Calculated properties

[HSE06 ΔSCF on r²SCAN+rVV10 geometries] OH-terminated amorphous HfO2 (6.7 OH nm⁻²), N atom (bonded to 2 C and Mo; one of 2 alike) of intact adsorbed Mo(NMe2)4, at a coverage of 0.84/nm² (remark: its lab check passed, but had no case like this; one small patch, and a learned potential made the glass; a lower magnetic state wasn't used; at best metastable, as a reacted form is lower): N 1s core-level binding energy (CLBE, from the surface's pre-adsorption vacuum level, aligned to one measured peak) = 402.55 eV
[HSE06 ΔSCF on r²SCAN+rVV10 geometries] AlN(0001), with three F for every four top Al atoms, N atom (bonded to 2 C, and to Al of the surface) of intact adsorbed pyridine, coverage 1.00 per nm² (remark: its lab check passed, but had no case like this; the slab has an unscreened polarization field; the slab's own field lowers the top's lines by roughly 0.55 eV against the substrate's; a bond of the surface opens): N 1s core-level binding energy (CLBE, from the surface's pre-adsorption vacuum level, aligned to one measured peak) = 405.95 eV, N 1s binding energy shift relative to the substrate peak = 2.46 eV
[HSE06 ΔSCF on r²SCAN+rVV10 geometries] hydroxylated monoclinic ZrO2(-111), with 4.5 bridging OH per nm², N atom (in C10H31N5Ta; bonded to 2 C and Ta; one of 4 alike) of reacted Ta(NMe2)5 (turned into C10H31N5Ta (with H from the slab, on O)), coverage 0.75 per nm² (remark: its lab check passed, but had no case like this; other products may be lower): N 1s core-level binding energy (CLBE, from the surface's pre-adsorption vacuum level, aligned to one measured peak) = 402.58 eV
[r²SCAN ΔSCF on r²SCAN+rVV10 geometries] F-covered α-cristobalite SiO2(101) (F coverage = 4.9 nm⁻²), N atom (bonded to 2 C and Hf, and to Si of the surface) of intact adsorbed Hf(NEtMe)4, at a coverage of 0.61/nm² (remark: its lab check passed, but had no case like this): N 1s core-level binding energy (CLBE, from the surface's pre-adsorption vacuum level, aligned to one measured peak) = 405.00 eV
[r²SCAN ΔSCF on r²SCAN+rVV10 geometries] Si(100)-(2×1), with one H on each dimer atom, N atom (in C8H18N2Ni; bonded to 2 C and Ni; one of 2 alike) of the adsorbed product of the step Si-H* + Ni(iPr-amd)2 → Si-Ni(iPr-amd)* + HiPr-amd (iPr-amd = N,N'-diisopropylacetamidinato), coverage 0.85 per nm² (remark: its lab check passed, but had no case like this; the product may have lower forms): N 1s core-level binding energy (CLBE, from the surface's pre-adsorption vacuum level, aligned to one measured peak) = 402.44 eV
[HSE06 ΔSCF on r²SCAN+rVV10 geometries] hydroxylated α-Al2O3(0001) (15.3 bridging OH/nm²), N atom (in C7H11NZr; bonded to 2 C and Zr; accepting an H bond from O) of the adsorbed product of the step O-H* + O-Zr(C5H5)(NMe2)2* → (O)2Zr(C5H5)(NMe2)* + HNMe2 (earlier: ZrCp(NMe2)3 binds at O-H and loses NMe2 as HNMe2), at a coverage of 0.73/nm² (remark: its lab check passed, but had no case like this; the product may have lower forms): N 1s core-level binding energy (CLBE, from the surface's pre-adsorption vacuum level, aligned to one measured peak) = 401.55 eV
[HSE06 ΔSCF on r²SCAN+rVV10 geometries] β-Si3N4(0001) (6.0 NH2/nm², 6.0 NH/nm²), N atom (in C12H29N3Ta; bonded to C and Ta) of the adsorbed product of the step N-H* + Ta(NtBu)(NEt2)3 → N-Ta(NtBu)(NEt2)2* + HNEt2, at a coverage of 0.67/nm² (remark: its lab check passed, but had no case like this; the product may have lower forms): N 1s core-level binding energy (CLBE, from the surface's pre-adsorption vacuum level, aligned to one measured peak) = 400.83 eV, N 1s binding energy shift relative to the substrate peak = 0.39 eV
[r²SCAN ΔSCF on r²SCAN+rVV10 geometries] clean GaN(10-10) slab, surface N atom (bonded to 3 Ga, and to Si of the adsorbate; 0.2 Å above the adsorbate-free surface's top heavy atom) beside intact adsorbed Si2Cl6, at a coverage of 1.01/nm² (remark: its lab check passed, but had no case like this; partly dissociated, with a bond stretched by over 18%; at best metastable, as a reacted form is lower): N 1s core-level binding energy (CLBE, from the surface's pre-adsorption vacuum level, aligned to one measured peak) = 402.80 eV, N 1s binding energy shift relative to the substrate peak = 1.01 eV, initial-state component of the N 1s binding energy shift with respect to the substrate line = 0.91 eV, final-state contribution to the N 1s core-level shift relative to the substrate peak = 0.10 eV